First-principles data

r²SCAN with half a core hole run on amorphous InGaZnO_x (In/Ga/Zn molar ratio 2/1/3), O atom (neighbours Zn at 2.00 Å (which has 4 O), In at 2.12 Å (5 O), In at 2.20 Å (4 O), Zn at 2.27 Å (5 O); 2.88 Å from the defect) at an O vacancy (charge 0; the missing O was bonded to 3 In and 1 Zn; nearest metals Zn at 1.9 Å, In at 1.9 Å, In at 2.1 Å, In at 2.3 Å and Ga at 3.3 Å), 1 eV broadening, energy scale calibrated to ZnO's measured peak (remark: such values missed their lab check; a learned potential made the glass) finished: O K-edge XANES peak energy (peak 5 of 5) = 545.7 eV
r²SCAN with half a core hole run on amorphous In-Zn-O with In:Zn = 1:5, O atom (neighbours Zn at 1.97 Å (which has 4 O), Zn at 1.98 Å (5 O), Zn at 2.07 Å (4 O), In at 2.16 Å (5 O); 2.86 Å from the defect) at an O vacancy (charge +2; the missing O was bonded to 2 In and 2 Zn; nearest metals In at 1.8 Å, Zn at 2.2 Å, Zn at 2.5 Å, In at 2.9 Å and Zn at 3.2 Å), 1 eV broadening, energy scale calibrated to ZnO's measured peak (remark: such values missed their lab check; a learned potential made the glass) finished: O K-edge XANES peak energy (peak 5 of 5) = 544.6 eV